First-principles data

| formula | system | method | remark | H passivation (binding) energy vs. interstitial H at 4.9 Å depth in GaN, EF − E_VBM = 0 in GaN, positive if bound [eV] | ΔEb (positive if bound) with respect to H_i 4.9 Å deep in the GaN, EF at midgap(GaN) [eV] | E_bind(H) w.r.t. H_i 4.9 Å into GaN, positive if bound, EF at CBM(GaN) [eV] |
|---|---|---|---|---|---|---|
| Mg on Ga's site with added H near the interface of Si3N4 on the polar faces of GaN | 3.2 Å into the GaN from interface 1, the Ga face, (0001), of GaN against Si3N4 | hybrid DFT (HSE06) | one site in one model; its depth differs with its charge; not checked against measurements | 1.57 | 1.57 | 1.57 |